Calculated properties

According to SevenNet-0 (machine-learned potential), UAuSb2 [P4/nmm] (under biaxial strain of +2% in the (001) plane) has an E_strain of 4.703 meV atom⁻¹ and a ⟨σ∥⟩ (tension positive) of 1.562 GPa. According to rev-vdW-DF2, Hf2VS6 [R-3] (under biaxial strain of -3% in the (0001) plane) has a density of states within about 0.2 eV of the Fermi energy of 0.457 states/eV per atom, a spin polarization near the Fermi level of 86.06 %, a maximum site-projected spin moment of 0.963 μ_B, an E_strain of 19.26 meV atom⁻¹ and a ⟨σ∥⟩ (tension positive) of -5.195 GPa. At the DFT (PBEsol) level, PdCo3SiGe3 [Cm] (under biaxial strain of -0.8% in the (100) plane) shows a density of states within about 0.2 eV of the Fermi energy of 0.531 states/eV per atom, an E_strain of 1.083 meV atom⁻¹ and a ⟨σ∥⟩ (tension positive) of -1.727 GPa. According to r2SCAN+D3(BJ), 1T-HfTe2 [P-3m1] (strained +0.75% in shear between [1-100] and [11-20]) has an average nearest-neighbour interatomic distance of 2.874 Å, a minimum first-shell coordination distance d_min of Hf of 2.874 Å and a maximum distance from Hf to its first-shell neighbors of 2.881 Å. At the DFT (PBEsol) level, VGe2 [Fddd] shows a reflectivity at 589 nm of 47.87 %, an index of refraction at 589 nm of 4.241, an extinction coefficient κ (λ = 589 nm) of 2.253, an index of refraction at 193 nm of 1.363 and an extinction coefficient κ (λ = 193 nm) of 3.336. At the DFT (r2SCAN) level, Al3GaSe6 [Cm] shows a computed lowest direct bandgap of 2.472 eV. At the DD-r2SCANH level, CBrN [Pmmn] (at p = 1.5 GPa) shows a computed bandgap of 8.05 eV. According to DFT (r2SCAN), VMnGaC [P-3m1] has a net magnetization of 0.61 μB per atom. According to DFT (r2SCAN), In3Ga2As5 [P4/mmm] has a formation enthalpy of 0.04 eV atom⁻¹. At the DFT (r2SCAN) level, Cs2CdSe2 [Ibam] (in the unit cell of Cs2CdS2) shows a computed bandgap of 2.77 eV. According to hybrid DFT (HSE06), ScB2C [Pmma] has a density of states within about 0.2 eV of the Fermi energy of 0.211 states/eV per atom. According to DFT (PBEsol), Ag3Sn [Imm2] has a formation enthalpy of -0.01 eV atom⁻¹. Measurements on Ag3Sn (Pmmn) find a formation enthalpy of -16.8 kJ/mol (298 K).